At the r²SCAN-L level, a Mg2IrZn2(110) slab (C2/c) (d_slab = 8.5 Å) shows a calculated VBM–CBM gap of 0.00 eV.

According to r²SCAN, TiNb2Ga3 (P2/m) has a calculated VBM–CBM gap of 0.00 eV.

At the HSE06 level, Cr4Fe (C2/m) shows a calculated VBM–CBM gap of 0.00 eV.

According to HSE06, a (10-10)-oriented film of YRhZn (thickness ≈ 12 Å, indices referred to the ordered cell, Ir substituted for the outermost Rh) has a calculated VBM–CBM gap of 0.00 eV.

At the MS1 level, NaH3O2 (Pbca) shows a calculated VBM–CBM gap of 5.10 eV.

According to PBEsol, a Co3AuSn2(10-10) slab (P-3m1) (d_slab = 14.9 Å) has a calculated VBM–CBM gap of 0.00 eV.

According to r²SCAN, the (010) surface of Sc5As4Se (Immm) (5.4 Å film) has a calculated VBM–CBM gap of 0.00 eV.

At the PBEsol level, Ta5Nb3Co (Imm2) shows a calculated VBM–CBM gap of 0.00 eV.